Calculated properties

compound  symmetry  theory  remark  enthalpy of formation [eV atom⁻¹]
monoclinic ordered NbMoS3.5Se0.5  Cm  PET-OMAD-S (machine-learned potential)  doubtful: it includes the strain energy of another functional's geometry  -1.0
rhombohedral Sn3Ag2CuSb3  R3  DFT-HSE06  doubtful: it includes the strain energy of another functional's geometry  0.1
monoclinic ordered Cd0.4Hg0.2Zn0.4S  Cm  DFT-PBEsol  -  -0.6
Y4AlZn5  Amm2  PET-MAD-S 1.6 (machine-learned potential)  -  -0.4
rhombohedral LaH2I  R-3m  rVV10  -  -1.1
tetragonal In5NiCo4  P4/mmm  DFT-HSE06  doubtful: it includes the strain energy of another functional's geometry  0.1
orthorhombic Ga2AuLa  Cmcm  vdW-DF2  -  -0.6
HfPd8Al2  Immm  SOGGA  doubtful: it includes the strain energy of another functional's geometry  -0.7